Computed values

With r²SCAN+rVV10, we obtain for the thallium cadmium iodide Tl4CdI6 (P4/mnc, no. 128) an effective mass of electrons of 0.35 m0.
With DFT-r2SCAN, we obtain for CaSbAsO6 (P-31c, no. 163) an effective mass of electrons of 0.45 m0.
Calculations on the aluminum iridium fluoride AlIrF6 (R-3, no. 148) with DFT-r2SCAN yield an effective mass of electrons of 4.40 m0.
Calculations on the bismuth indium chromium oxide BiIn2CrO6 (R3, no. 146) with r²SCAN+U yield an effective mass of electrons of 1.10 m0.
With r²SCAN+rVV10, we obtain for the thallium uranium plutonium telluride Tl3U2PuTe6 (C2/m, no. 12) an effective mass of electrons of 2.60 m0.
With DFT-r2SCAN, we obtain for NbTeO5 (P1, no. 1) an effective mass of electrons of 1.20 m0.
Calculations on Fr3Ge2Cl7 (I4/mmm) with r²SCAN+rVV10 yield an effective mass of electrons of 0.32 m0.
Calculations on the barium niobium nitride Ba2NbN3 (C2/c, no. 15) with DFT-r2SCAN yield an effective mass of electrons of 0.93 m0.